| Compound | Symmetry | System | Method | Remark | Result |
|---|---|---|---|---|---|
| tetragonal PbInZn<sub>4</sub>Hf<sub>6</sub> | #139 | under biaxial strain of +3% in the (001) plane | HSE06 | doubtful | strain energy 15.11 meV per atom |
| hexagonal TlY<sub>2</sub>RbSe<sub>4</sub> | #187 | under biaxial strain of +2% in the (11-20) plane | MACE-MPA-0 (machine-learned potential) | - | strain energy 5.391 meV per atom; average in-plane normal stress (+ tensile, − compressive) 1.379 GPa |
| D019 Ti3Sn | P63/mmc | -0.75% uniaxial strain along [0001] | PBEsol | - | strain energy 0.857 meV per atom; σ (uniaxial, tension positive) -1.500 GPa |
| tetragonal PdIrGe | #129 | under biaxial strain of +1% in the (100) plane | PET-OMAD-S (machine-learned potential) | - | strain energy 2.222 meV per atom; average in-plane normal stress (+ tensile, − compressive) 2.232 GPa |
| L12 SnPd<sub>3</sub> | - | under biaxial strain of -1.5% in the (111) plane | PBEsol | - | strain energy 7.385 meV per atom; average in-plane normal stress (+ tensile, − compressive) -5.157 GPa |
| monoclinic ZnHgMg<sub>2</sub>S<sub>4</sub> | #8 | under biaxial strain of -3% in the (010) plane | PBEsol+D3(BJ) | - | strain energy 10.33 meV per atom; average in-plane normal stress (+ tensile, − compressive) -2.493 GPa |
| TlVF8 | Amm2 | -1% uniaxial strain along [001] | PBEsol | - | strain energy 0.165 meV per atom; σ (uniaxial, tension positive) -0.240 GPa |
| monoclinic ZrPbO<sub>3</sub> | #11 | -2.4% [010] uniaxial strain | PBEsol | - | strain energy 4.101 meV per atom; σ (uniaxial, tension positive) -3.875 GPa |
| tetragonal Zr<sub>3</sub>GeO<sub>8</sub> | #121 | applied [001]–[110] shear of +2.4% | PET-OMat-S (machine-learned potential) | - | strain energy 0.568 meV per atom; shear component of the stress tensor 0.658 GPa |
| trigonal AlPtLaO<sub>6</sub> | #149 | under biaxial strain of -1% in the (10-10) plane | MACE-MPA-0 (machine-learned potential) | - | strain energy 1.499 meV per atom; average in-plane normal stress (+ tensile, − compressive) -1.821 GPa |
| orthorhombic Ga<sub>6</sub>Co<sub>5</sub>V | #71 | under biaxial strain of +3% in the (010) plane | PBEsol | doubtful | strain energy 11.55 meV per atom |
| orthorhombic Sn<sub>2</sub>Rh<sub>3</sub>CoSc<sub>2</sub> | #69 | +3% [100] uniaxial strain | PET-OMat-S (machine-learned potential) | - | strain energy 5.129 meV per atom; σ (uniaxial, tension positive) 3.357 GPa |
| BaSrAgBi | F-43m | +2% biaxial strain in the (111) plane | LAK | - | strain energy 4.243 meV per atom; average in-plane normal stress (+ tensile, − compressive) 0.951 GPa |
| delafossite YCuO2 | R-3m | +2.4% biaxial strain in the (10-10) plane, other dimensions held | r²SCAN | - | strain energy 16.59 meV per atom; average in-plane normal stress (+ tensile, − compressive) 7.141 GPa |
| monoclinic Ga<sub>3</sub>In<sub>2</sub>P<sub>5</sub> | #8 | -1.2% [010] uniaxial strain | SevenNet-0+D3(BJ) (machine-learned potential) | - | strain energy 0.735 meV per atom; σ (uniaxial, tension positive) -0.891 GPa |
| monoclinic Sn<sub>6</sub>Cu<sub>5</sub>Au | #12 | applied [001]–[010] shear of +6.75% | PBEsol | doubtful | strain energy 6.436 meV per atom |
| tetragonal Nb<sub>2</sub>Si<sub>3</sub>C<sub>5</sub> | #119 | under biaxial strain of -3.6% in the (001) plane | SevenNet-l3i5 (machine-learned potential) | - | strain energy 24.03 meV per atom; average in-plane normal stress (+ tensile, − compressive) -8.781 GPa |
| Sc2O3 | Pbca | +1.2% biaxial strain in the (100) plane | rigid-ion Morse (force field) | - | strain energy 3.581 meV per atom; average in-plane normal stress (+ tensile, − compressive) 4.041 GPa |
| černýite (SnCdCu<sub>2</sub>S<sub>4</sub>) | - | +0.5% [110] uniaxial strain | r²SCAN | - | strain energy 0.101 meV per atom; σ (uniaxial, tension positive) 0.378 GPa |
| Ga2O3 | Pnma | +0.75% uniaxial strain along [100] | PET-OMat-S+D3(BJ) (machine-learned potential) | - | strain energy 0.511 meV per atom; σ (uniaxial, tension positive) 1.865 GPa |
| orthorhombic K<sub>2</sub>SiAsP | #46 | -2.4% [001] uniaxial strain | r²SCAN | - | strain energy 1.850 meV per atom; σ (uniaxial, tension positive) -0.869 GPa |
| tetragonal AlInP<sub>2</sub> | #115 | ε = +3% along [001], all other strain components zero | MACE-MPA-0 (machine-learned potential) | - | strain energy 7.442 meV per atom; σ (uniaxial, tension positive) 3.280 GPa |
| rhombohedral NbKO<sub>3</sub> | #160 | under biaxial strain of -4.5% in the (11-20) plane | PET-OMAD-S (machine-learned potential) | - | strain energy 49.57 meV per atom; average in-plane normal stress (+ tensile, − compressive) -15.43 GPa |
| monoclinic Pb<sub>5</sub>S<sub>2</sub>Se<sub>2</sub>Te | #12 | -2.25% [010] uniaxial strain | r²SCAN | - | strain energy 6.298 meV per atom; σ (uniaxial, tension positive) -3.138 GPa |
| C | R-3m | +1.2% shear strain between [1-100] and [11-20] | r2SCAN+rVV10 | doubtful: the cell may not be fully relaxed | strain energy 1.820 meV per atom; shear component of the stress tensor 5.450 GPa |
| ReO3-type WO<sub>3</sub> | - | applied [110]–[001] shear of +3% | MS0 | - | strain energy 2.839 meV per atom; shear component of the stress tensor 2.182 GPa |
| Ta7Co6 | R-3m | +0.5% biaxial strain in the (0001) plane | SevenNet-l3i5 (machine-learned potential) | - | strain energy 0.681 meV per atom; average in-plane normal stress (+ tensile, − compressive) 1.501 GPa |
| trigonal PtAgB | #164 | -1% [11-20] uniaxial strain | PBEsol | doubtful | strain energy -0.037 meV per atom |
| cubic CS<sub>2</sub> | #205 | under biaxial strain of -0.8% in the (001) plane | SevenNet-l3i5+D3(BJ) (machine-learned potential) | - | strain energy 0.021 meV per atom; average in-plane normal stress (+ tensile, − compressive) -0.006 GPa |
| cubic Cr | #229 | under biaxial strain of -0.5% in the (001) plane | MEAM (force field) | - | strain energy 0.720 meV per atom; average in-plane normal stress (+ tensile, − compressive) -1.935 GPa |
| rhombohedral GaCuSi<sub>2</sub>O<sub>6</sub> | #146 | under biaxial strain of -2% in the (0001) plane | r²SCAN | - | strain energy 12.71 meV per atom; average in-plane normal stress (+ tensile, − compressive) -11.23 GPa |
| Te2Se | R3m | -1.2% biaxial strain in the (0001) plane | rev-vdW-DF2 | - | strain energy 2.039 meV per atom; average in-plane normal stress (+ tensile, − compressive) -0.874 GPa |